Relaxed structures from a DFT study of the Al vacancy at the Al core of the 30° Shockley partial in AlAs (F-43m)

They can include metastable forms and reference structures, such as a clean host or a free molecule. Learned potentials proposed many of the starting structures, and made any amorphous part.

The defect in the dipole's cell (Al287As288, charge +2, net moment 1 μB), relaxed in r2SCAN:
575
Lattice="21.4726 -19.6914 0.9582 20.3661 19.6914 -0.876 0 0 16.0645" pbc="T T T"
As 12.509 9.417 -0.364
Al 14.842 10.237 -0.261
Al 28.768 10.227 -0.327
As 14.865 12.707 -0.262
As 17.215 6.146 -0.194
Al 19.538 6.956 -0.157
Al 26.485 6.961 -0.202
As 19.509 9.414 -0.192
As 26.461 9.41 -0.232
Al 21.829 10.226 -0.184
As 21.83 12.685 -0.171
Al 17.203 13.51 -0.187
Al 24.145 13.499 -0.195
As 21.945 2.857 -0.053
Al 17.288 3.69 -0.116
Al 24.247 3.681 -0.061
As 24.182 6.135 -0.149
As 17.264 15.971 -0.124
As 24.167 15.957 -0.132
Al 19.602 16.804 -0.091
As 12.999 -0.462 0.128
As 19.78 -0.412 0.077
Al 15.245 0.416 0.053
Al 22.091 0.403 0.083
As 17.6 -3.684 0.206
As 24.618 -3.672 0.246
Al 19.911 -2.867 0.186
As 26.886 -0.383 0.214
Al 13.019 -2.925 0.275
Al 26.945 -2.848 0.318
Al 29.217 0.495 0.346
As 29.337 -6.952 0.417
Al 10.745 -6.311 0.447
Al 31.655 -6.082 0.522
As 10.781 -3.901 0.456
As 31.663 -3.586 0.483
As 8.404 -7.024 0.574
Al 6.102 -2.907 0.687
Al 34 -2.724 0.658
As 33.973 -0.21 0.701
As 6.145 -0.434 0.827
Al 3.905 0.441 0.922
As 41.262 -0.423 1.009
Al 38.968 0.419 1.04
As 4.236 2.883 1.177
Al 6.598 3.681 1.257
Al 34.605 3.75 1.377
As 6.654 6.143 1.368
As 34.589 6.202 1.462
Al 8.999 6.928 1.56
Al 11.344 10.258 1.623
As 9.595 -0.619 1.744
As 11.443 2.816 1.666
As 32.275 3.092 1.667
As 13.706 6.138 1.72
Al 29.932 7.025 1.668
As 29.936 9.462 1.674
Al 13.766 3.678 1.796
As 27.646 6.163 1.807
Al 16.036 6.959 1.799
As 16.016 9.423 1.759
As 22.989 9.408 1.824
Al 18.346 10.232 1.812
Al 25.302 10.223 1.786
As 18.359 12.693 1.823
As 25.296 12.676 1.799
Al 20.684 13.509 1.846
As 18.461 2.863 1.918
Al 20.775 3.68 1.942
Al 27.688 3.714 1.901
As 20.705 6.136 1.862
Al 23.019 6.952 1.858
As 20.735 15.969 1.911
Al 23.057 16.801 1.902
As 25.405 2.861 1.956
As 18.779 -16.814 2.14
Al 21.095 -15.979 2.122
As 16.319 -0.413 2.116
As 23.262 -0.422 2.104
Al 11.787 0.4 2.053
Al 18.624 0.411 2.085
Al 25.557 0.408 2.115
As 21.152 -13.519 2.218
Al 23.477 -12.699 2.238
As 21.086 -3.69 2.203
Al 16.445 -2.87 2.216
Al 23.402 -2.878 2.225
Al 16.543 -12.682 2.264
As 16.533 -10.231 2.307
As 23.501 -10.235 2.279
Al 18.851 -9.416 2.27
Al 25.83 -9.417 2.333
As 18.826 -6.961 2.264
As 25.836 -6.946 2.321
Al 14.185 -6.163 2.339
Al 21.144 -6.147 2.259
As 14.145 -3.706 2.303
As 28.17 -3.627 2.347
Al 11.893 -9.445 2.445
Al 28.167 -6.112 2.403
Al 9.565 -3.02 2.381
As 30.494 -10.283 2.482
As 11.883 -7.001 2.481
As 32.831 -6.95 2.538
Al 30.497 -2.712 2.475
As 30.55 -0.202 2.48
Al 7.241 -6.214 2.597
As 7.254 -3.764 2.647
Al 35.156 -6.111 2.664
As 35.186 -3.619 2.678
Al 7.494 0.409 2.718
Al 37.55 -2.859 2.814
Al 35.312 0.486 2.84
As 2.832 -0.426 2.938
As 37.637 -0.388 2.942
Al 0.543 0.42 2.973
As 7.819 2.819 3.252
As 35.678 2.882 3.358
Al 33.43 6.99 3.497
Al 10.19 3.586 3.607
As 10.181 6.071 3.597
As 31.101 6.234 3.647
Al 31.056 3.799 3.687
Al 12.511 6.937 3.705
As 12.51 9.416 3.652
Al 28.775 10.244 3.701
Al 14.836 10.254 3.744
As 14.848 12.734 3.73
As 14.948 2.857 3.846
As 17.211 6.138 3.824
Al 26.487 6.971 3.82
As 19.511 9.413 3.826
As 26.466 9.422 3.789
Al 21.833 10.229 3.834
As 21.842 12.69 3.847
Al 17.188 13.528 3.817
Al 24.161 13.509 3.823
As 28.813 2.86 3.912
Al 17.278 3.679 3.906
As 24.185 6.138 3.872
Al 19.536 6.953 3.862
As 17.232 15.995 3.866
As 24.214 15.973 3.884
Al 19.572 16.809 3.915
As 21.946 2.857 3.966
Al 24.245 3.683 3.955
As 22.226 -16.812 4.125
As 19.808 -0.418 4.093
Al 15.093 0.409 4.09
Al 22.107 0.405 4.104
Al 17.626 -15.98 4.153
Al 24.558 -15.985 4.151
As 24.626 -13.525 4.249
Al 19.99 -12.699 4.231
As 17.613 -3.696 4.221
Al 19.92 -2.874 4.203
As 12.754 -0.43 4.19
As 26.644 -0.445 4.169
Al 28.906 0.381 4.173
As 17.67 -13.523 4.257
Al 26.96 -12.715 4.325
As 20.001 -10.242 4.275
Al 15.375 -9.429 4.329
Al 22.324 -9.427 4.282
As 15.355 -6.978 4.33
As 22.306 -6.969 4.275
Al 17.665 -6.152 4.275
Al 24.63 -6.162 4.312
As 24.575 -3.706 4.255
Al 12.961 -2.884 4.296
Al 26.894 -2.891 4.308
As 13.067 -10.263 4.414
As 26.992 -10.249 4.353
As 29.335 -6.962 4.429
Al 29.325 -9.44 4.466
Al 10.69 -6.149 4.474
Al 31.663 -6.123 4.526
As 10.648 -3.661 4.487
As 31.694 -3.639 4.473
As 8.396 -6.997 4.598
Al 6.175 -2.908 4.702
Al 34.045 -2.854 4.718
As 6.427 -0.44 4.797
Al 31.957 0.548 4.805
As 34.206 -0.381 4.882
Al 4.084 0.408 4.912
As 41.144 -0.414 5.002
Al 38.838 0.427 5.002
As 4.266 2.865 5.186
Al 6.615 3.67 5.257
Al 34.522 3.738 5.372
As 6.661 6.135 5.373
As 34.572 6.18 5.482
As 32.235 2.879 5.585
Al 9.002 6.926 5.569
Al 11.343 10.25 5.641
As 11.402 2.786 5.708
As 13.695 6.121 5.74
Al 29.946 6.994 5.692
As 29.943 9.437 5.689
Al 13.745 3.654 5.823
As 27.65 6.157 5.825
Al 16.026 6.956 5.811
As 16.008 9.425 5.765
As 22.989 9.404 5.843
Al 18.339 10.236 5.822
Al 25.301 10.217 5.807
As 18.351 12.702 5.826
As 25.292 12.669 5.823
As 18.467 2.862 5.934
Al 27.675 3.707 5.902
As 20.708 6.134 5.88
Al 23.021 6.949 5.878
Al 20.679 13.515 5.853
As 20.728 15.978 5.908
Al 23.053 16.809 5.899
As 25.397 2.855 5.982
Al 20.78 3.678 5.962
Al 21.064 -15.985 6.134
As 16.336 -0.421 6.073
As 23.247 -0.428 6.148
Al 18.634 0.409 6.075
As 18.738 -16.817 6.15
As 21.134 -13.526 6.231
As 21.081 -3.695 6.227
Al 16.444 -2.877 6.217
Al 23.397 -2.884 6.248
As 30.193 -0.411 6.197
Al 25.538 0.405 6.169
Al 16.523 -12.696 6.28
Al 23.46 -12.704 6.254
As 16.525 -10.242 6.328
As 23.486 -10.246 6.294
Al 18.843 -9.424 6.289
As 18.82 -6.967 6.287
As 25.809 -6.976 6.335
Al 14.187 -6.173 6.338
Al 21.138 -6.153 6.279
As 14.145 -3.717 6.281
As 28.103 -3.701 6.346
Al 11.666 0.387 6.273
Al 11.895 -9.46 6.426
Al 25.816 -9.438 6.352
As 11.884 -7.016 6.426
Al 28.138 -6.165 6.416
Al 30.425 -2.861 6.404
As 30.493 -10.286 6.495
As 32.832 -6.961 6.558
Al 7.237 -6.228 6.633
Al 9.54 -3.018 6.621
Al 35.168 -6.151 6.702
As 7.234 -3.781 6.704
As 35.212 -3.674 6.746
Al 37.565 -2.875 6.847
As 2.829 -0.413 6.875
Al 0.521 0.421 6.926
Al 7.371 0.434 6.937
As 37.685 -0.405 7.008
Al 35.397 0.478 6.969
As 9.545 -0.612 7.243
As 7.783 2.853 7.288
As 35.638 2.9 7.364
Al 33.429 7.004 7.514
Al 10.168 3.604 7.636
Al 31.101 3.714 7.639
As 10.173 6.083 7.615
As 31.13 6.161 7.66
Al 12.506 6.938 7.722
As 12.509 9.415 7.671
Al 28.777 10.208 7.722
As 17.214 6.148 7.837
Al 26.492 6.955 7.842
As 19.506 9.416 7.836
As 26.464 9.404 7.809
Al 14.841 10.239 7.765
Al 21.827 10.227 7.848
As 14.861 12.711 7.763
Al 17.197 13.52 7.837
Al 24.142 13.499 7.837
As 14.971 2.859 7.861
As 28.843 2.879 7.916
Al 17.288 3.691 7.918
As 24.187 6.131 7.893
Al 19.537 6.957 7.876
As 21.826 12.686 7.858
As 17.254 15.987 7.892
As 24.164 15.958 7.896
Al 19.594 16.811 7.932
As 21.947 2.853 7.991
Al 24.25 3.677 7.985
As 22.218 -16.815 8.126
As 19.777 -0.415 8.123
Al 15.247 0.416 8.09
Al 22.087 0.4 8.14
Al 17.6 -15.978 8.169
Al 24.556 -15.99 8.151
Al 19.985 -12.701 8.247
As 17.596 -3.69 8.24
Al 19.907 -2.872 8.222
As 13.001 -0.464 8.163
As 26.753 -0.433 8.182
Al 29.024 0.448 8.167
As 17.663 -13.523 8.273
As 24.624 -13.531 8.255
Al 26.962 -12.728 8.335
As 20.001 -10.243 8.291
Al 15.366 -9.425 8.345
Al 22.323 -9.428 8.3
As 15.34 -6.97 8.349
As 22.31 -6.968 8.293
Al 24.633 -6.16 8.33
Al 17.654 -6.148 8.293
As 24.586 -3.699 8.273
Al 13.02 -2.928 8.309
Al 26.909 -2.892 8.327
As 26.991 -10.26 8.368
As 13.049 -10.239 8.433
As 29.332 -6.971 8.446
Al 29.325 -9.45 8.483
Al 10.746 -6.317 8.483
Al 31.659 -6.123 8.539
As 10.782 -3.905 8.49
As 31.673 -3.627 8.466
As 8.408 -7.039 8.615
Al 6.1 -2.906 8.718
Al 34.04 -2.895 8.765
As 6.142 -0.433 8.852
Al 3.901 0.441 8.941
As 34.3 -0.422 9.003
As 41.214 -0.412 9.02
Al 38.906 0.425 9.038
As 4.235 2.882 9.204
Al 6.597 3.68 9.287
Al 34.587 3.773 9.429
As 6.652 6.141 9.4
As 34.59 6.208 9.501
Al 32.264 0.632 9.639
Al 8.998 6.925 9.593
As 11.442 2.815 9.699
As 32.271 3.012 9.686
Al 29.979 6.946 9.711
As 29.956 9.4 9.709
Al 11.341 10.253 9.659
As 9.593 -0.619 9.775
Al 13.765 3.678 9.83
As 13.704 6.139 9.754
As 27.67 6.143 9.845
Al 16.034 6.96 9.829
As 16.014 9.423 9.788
Al 18.343 10.233 9.84
Al 25.301 10.22 9.82
As 18.356 12.695 9.846
As 25.294 12.675 9.831
Al 27.714 3.695 9.94
As 20.706 6.136 9.896
Al 23.02 6.951 9.895
As 22.988 9.407 9.856
Al 20.681 13.512 9.873
As 20.733 15.973 9.932
Al 23.055 16.804 9.928
As 25.431 2.849 10
As 18.463 2.864 9.953
Al 20.779 3.679 9.982
Al 21.066 -15.984 10.144
Al 11.784 0.4 10.086
Al 18.628 0.411 10.129
As 18.736 -16.812 10.16
As 21.137 -13.525 10.245
As 21.09 -3.688 10.238
As 16.322 -0.415 10.154
As 23.298 -0.421 10.158
As 30.208 -0.416 10.244
Al 25.607 0.4 10.188
Al 16.539 -12.68 10.3
Al 23.465 -12.708 10.268
As 16.533 -10.23 10.341
As 23.49 -10.247 10.31
Al 18.849 -9.416 10.303
As 18.826 -6.96 10.298
Al 21.144 -6.146 10.293
As 14.146 -3.711 10.336
Al 16.445 -2.872 10.251
Al 23.407 -2.878 10.265
Al 25.819 -9.436 10.365
As 25.815 -6.971 10.351
Al 14.184 -6.17 10.372
Al 28.144 -6.16 10.434
As 28.117 -3.69 10.368
Al 9.563 -3.021 10.413
Al 30.453 -2.885 10.444
As 30.491 -10.287 10.517
Al 11.898 -9.462 10.478
As 11.883 -7.015 10.513
As 32.829 -6.954 10.577
Al 7.24 -6.216 10.628
Al 35.172 -6.167 10.729
As 7.252 -3.764 10.678
Al 7.49 0.41 10.746
As 35.222 -3.695 10.779
Al 37.576 -2.885 10.867
As 2.832 -0.423 10.955
As 37.75 -0.417 11.04
Al 0.544 0.424 10.979
Al 35.482 0.479 11.075
As 7.818 2.819 11.283
As 35.67 2.913 11.419
Al 33.447 6.986 11.549
Al 10.188 3.586 11.639
As 10.179 6.071 11.63
As 31.146 6.153 11.718
Al 12.508 6.937 11.739
As 12.506 9.417 11.69
Al 28.782 10.23 11.718
Al 31.147 3.705 11.798
As 26.471 9.412 11.818
Al 14.841 10.234 11.787
As 14.86 12.703 11.79
As 14.946 2.856 11.878
Al 17.276 3.68 11.937
As 17.208 6.139 11.855
As 24.194 6.133 11.903
Al 19.532 6.955 11.892
Al 26.499 6.959 11.852
As 19.508 9.415 11.854
Al 21.829 10.232 11.864
As 21.839 12.693 11.875
Al 17.198 13.506 11.855
Al 24.158 13.512 11.852
As 17.257 15.968 11.909
As 24.21 15.976 11.913
As 21.963 2.857 12.002
As 28.878 2.873 11.963
Al 24.266 3.678 11.996
Al 19.591 16.801 11.951
As 22.22 -16.809 12.142
As 19.833 -0.413 12.133
Al 15.089 0.408 12.123
Al 17.625 -15.968 12.197
Al 24.554 -15.983 12.174
Al 19.928 -2.869 12.24
As 12.751 -0.432 12.222
As 26.816 -0.419 12.228
Al 22.14 0.405 12.154
As 17.676 -13.512 12.293
As 24.625 -13.524 12.278
Al 19.995 -12.693 12.265
As 20.007 -10.235 12.308
Al 22.329 -9.42 12.315
As 22.315 -6.959 12.308
Al 24.64 -6.151 12.347
Al 17.669 -6.148 12.309
As 17.619 -3.692 12.255
As 24.597 -3.688 12.29
Al 12.959 -2.886 12.327
Al 29.111 0.453 12.292
Al 26.96 -12.714 12.356
As 26.992 -10.247 12.386
Al 15.38 -9.428 12.364
As 15.359 -6.976 12.363
Al 26.922 -2.88 12.355
As 13.073 -10.266 12.453
Al 29.327 -9.437 12.501
As 29.339 -6.957 12.465
Al 10.69 -6.153 12.502
As 10.646 -3.663 12.518
As 31.691 -3.604 12.511
As 8.398 -7.008 12.621
Al 31.665 -6.101 12.562
Al 6.171 -2.904 12.731
Al 34.073 -2.86 12.794
As 6.425 -0.437 12.826
Al 4.082 0.412 12.938
As 34.316 -0.402 13.04
As 41.228 -0.425 13.038
Al 38.952 0.428 13.057
As 4.263 2.868 13.212
Al 6.614 3.672 13.287
As 6.661 6.138 13.405
Al 34.596 3.769 13.501
As 34.606 6.208 13.538
Al 9.002 6.93 13.602
As 11.399 2.786 13.739
Al 29.955 7 13.71
As 29.945 9.442 13.713
Al 11.34 10.266 13.676
As 32.328 2.917 13.806
As 13.694 6.12 13.773
Al 16.027 6.949 13.847
As 16.012 9.414 13.807
Al 25.3 10.219 13.831
As 25.291 12.671 13.85
Al 13.742 3.653 13.854
As 20.706 6.137 13.908
As 27.664 6.149 13.858
Al 23.02 6.952 13.903
As 22.987 9.407 13.869
Al 18.342 10.229 13.858
As 18.358 12.692 13.867
Al 20.683 13.51 13.889
As 20.736 15.973 13.948
Al 23.059 16.808 13.935
As 18.466 2.865 13.962
As 25.431 2.854 14.018
Al 20.78 3.682 13.988
Al 27.714 3.697 13.966
As 16.336 -0.419 14.101
Al 18.634 0.412 14.102
As 18.765 -16.809 14.179
Al 21.083 -15.977 14.163
Al 16.445 -2.874 14.248
As 23.329 -0.411 14.187
Al 25.652 0.408 14.229
As 21.146 -13.518 14.263
Al 16.55 -12.675 14.323
Al 23.47 -12.695 14.286
As 23.495 -10.235 14.326
Al 18.857 -9.409 14.323
As 18.833 -6.954 14.32
Al 21.152 -6.139 14.313
As 14.146 -3.714 14.312
As 21.101 -3.681 14.261
Al 23.421 -2.869 14.286
Al 11.662 0.387 14.304
As 16.54 -10.224 14.365
Al 25.823 -9.425 14.384
As 25.822 -6.96 14.369
Al 14.189 -6.169 14.37
As 28.125 -3.674 14.39
As 30.32 -0.376 14.374
As 30.493 -10.28 14.531
Al 11.897 -9.453 14.456
As 11.885 -7.01 14.457
Al 28.149 -6.143 14.451
Al 30.452 -2.845 14.491
Al 32.576 0.553 14.476
As 32.826 -6.938 14.601
Al 7.236 -6.225 14.653
Al 35.17 -6.155 14.75
As 7.232 -3.778 14.731
Al 9.538 -3.016 14.65
As 35.226 -3.687 14.804
Al 37.593 -2.904 14.887
As 2.857 -0.416 14.915
Al 0.558 0.423 14.974
Al 7.366 0.435 14.971
As 37.875 -0.454 15.06
Al 35.62 0.378 15.07
As 9.541 -0.61 15.276
As 7.78 2.855 15.32
As 35.743 2.855 15.424
As 10.172 6.084 15.647
Al 33.438 7.035 15.553
Al 10.166 3.604 15.668
Al 31.122 3.83 15.745
As 31.12 6.262 15.717
Al 12.506 6.939 15.753
As 14.97 2.859 15.891
As 28.885 2.902 15.981
As 22.231 -16.811 16.159
Al 17.657 -15.966 16.215
Al 24.566 -15.985 16.184
As 17.692 -13.511 16.311
As 24.631 -13.525 16.288
Al 20.006 -12.688 16.283
As 20.016 -10.231 16.325
Al 22.337 -9.413 16.334
As 22.327 -6.952 16.326
Al 17.659 -6.141 16.324
Al 26.967 -12.721 16.368
As 26.996 -10.25 16.401
Al 15.374 -9.41 16.379
As 15.345 -6.958 16.381
Al 24.652 -6.136 16.366
As 13.056 -10.213 16.468
Al 29.328 -9.434 16.518
